DFT-PBEsol run on hexagonal Mn5Sn3 (P63/mcm) finished: magnetic moment per atom = 1.9 Bohr magnetons per atom [observed: Mn5Sn3 (hexagonal NiIn type, P63/mmc): saturation moment per atom 0.769 μB]